With LAK on r2SCAN geometries, we obtain for an O atom (bonded to 2 In, 1 Ga and 1 Zn; to 1 In, 1 Ga and 1 Zn without the defect; 2.88 Å from the defect) at interstitial H (charge -1; as H on metal; nearest metals In at 1.7 Å, Ga at 2.7 Å, Zn at 3.0 Å, Zn at 3.3 Å and Ga at 3.5 Å) in InGaZnO$_{4}$ in a low-density amorphous state at 5.24 g/cm³ (remark: such values missed their lab check; a learned potential made the glass; usually not the lowest form at this charge) a ¹⁷O quadrupolar coupling constant C_Q of 3.17 MHz.